Computed values

Li6Sr3Nb2O11 (Pmma)
functional: HSE06
calculated bandgap energy: 5.20 eV

Nb<sub>3</sub>Te<sub>2</sub>Se<sub>4</sub> (P3m1, no. 156)
functional: HSE06
calculated bandgap energy: 0.00 eV

monoclinic DyRb$_{3}$Tb$_{2}$Te$_{6}$ (C2/m, monoclinic)
functional: HSE06
remark: 4f levels left out
calculated bandgap energy: 1.93 eV

FeTc<sub>2</sub>O<sub>8</sub> (C2/m, no. 12)
functional: HSE06
calculated bandgap energy: 0.64 eV